First-principles data

r2SCAN-D4//ωB97X-D3(BJ) run on homogeneous gas reaction BBr3 + SiCl3 → BBr2 + SiBrCl3 (abstraction route) (remark: the same calculation in ωB97M-V missed its lab check on activation energies) finished: enthalpy of activation at 298 K (doublet pathway, from separated reactants) = 36.7 kJ mol⁻¹